Calculated properties

monoclinic Al2Se3S2 [No. 8], +2% uniaxial strain along [010] by r²SCAN0 => calculated Eg^dir 3.889 eV
tetragonal Rb2MgF2I2 [No. 139] by PBEsol+D3(BJ) => calculated Eg 3.32 eV
cubic Fe2CoSn [No. 216] by DFT-r2SCAN => density of electronic states g(E) within roughly 0.2 eV on either side of the Fermi level 0.812 states/eV per atom, mean carrier speed at the Fermi energy 3.247 10⁵ m/s, DOS spin polarization near EF -57.62 %, maximum local spin moment 2.921 μ_B
monoclinic Mn3Pd5 [No. 10] by MACE-MPA-0 (machine-learned potential) => average volume per atom 15.4 Å³/atom
trigonal MoSn2Se3Te3 [No. 156] by DFT-HSE06 (remark: doubtful: it includes the strain energy of another functional's geometry) => ΔHf -0.18 eV per atom
tetragonal Rb2SBr4 [No. 139] by rSCAN => average volume per atom 37.7 Å³/atom
monoclinic Ta2NbS4 [No. 6] by DFT-PBEsol => average volume per atom 18.7 Å³/atom
monoclinic Fe3Pt8 [No. 12] by AM05 => calculated Eg 0.00 eV
CoPd5 [R32], -3% biaxial strain in the (0001) plane, other dimensions held by PBEsol+DMFT => largest long-lived d-shell local moment in the paramagnetic state 1.869 μ_B, largest instantaneous d-shell magnetic moment 2.017 μ_B
orthorhombic InBi2Se4 [No. 55] by DFT-PBEsol => average volume per atom 26.5 Å³/atom
tetragonal MnNi6Zn [No. 123] by DFT-PBEsol => density of electronic states g(E) within roughly 0.2 eV on either side of the Fermi level 1.085 states/eV per atom, DOS spin polarization near EF -12.97 %, maximum local spin moment 2.976 μ_B, magnetocrystalline anisotropy energy (positive for an easy axis) 0.028 meV atom⁻¹, uniaxial magnetocrystalline anisotropy constant Ku (positive for easy axis) 0.418 MJ/m³, μ_orb of the most magnetic element 0.013 μ_B
AuZn2Ag [P4/mmm] by PBEsol+D3(BJ) => ΔHf -0.17 eV per atom
trigonal Nb2CuCS2 [No. 156] by DFT-r2SCAN => ΔHf -0.88 eV per atom
tetragonal Cs2HfBr5I [No. 107], +1% biaxial strain in the (110) plane by LAK => mh* (harmonic average over directions) 1.092 mₑ
TlSe-type InGaSe2 by DFT-r2SCAN => calculated Eg 0.00 eV
monoclinic MnCd2Bi3S6 [No. 12] by DFT (LDA) (remark: not the ground state) => net spin moment 0.24 μB per atom
orthorhombic Sc4PSeS2 [No. 74], Imma order with 62% unlike pairs by PET-OMat-S (machine-learned potential) => G_Hill 50.11 GPa, VRH-averaged elastic modulus E 126.7 GPa, Γ-point frequency of the computational cell's topmost phonon branch 350.7 1/cm, E − E(P2/m ordering) 16.71 meV atom⁻¹, VRH Poisson's ratio 0.264, longitudinal wave speed cL in a polycrystal 6.330 km/s
CuPt-ordered In2AsSb by DFT-r2SCAN => density of electronic states g(E) within roughly 0.4 eV on either side of the Fermi level 0.053 states/eV per atom
cubic TaRuPd4 [No. 216] by DFT-r2SCAN => ΔHf 0.14 eV per atom
rock-salt HgSe by OFR2 => ΔHf -0.13 eV per atom; vs experimental value: HgSe (sphalerite, F-43m): formation enthalpy = -58.6 kJ/mol
A15 Nb3Sn, -3% biaxial strain in the (110) plane, other dimensions held by HSE12s => calculated Eg 0.00 eV; vs experimental value: unstrained Nb3Sn (A15, Pm-3n): band gap = 0 eV (a metal, no gap)
BaZrO3 [I4/mcm], +4.5% shear strain between [100] and [001] by DFT-r2SCAN => average electron effective mass 0.52 mₑ
monoclinic C4S6 [No. 14], at 6 GPa by rVV10 => mh* (harmonic average over directions) 0.821 mₑ
monoclinic TiTaSnS6 [No. 8], on the lattice of HfTaSnS6 by rev-vdW-DF2 => density of electronic states g(E) within roughly 0.2 eV on either side of the Fermi level 0.315 states/eV per atom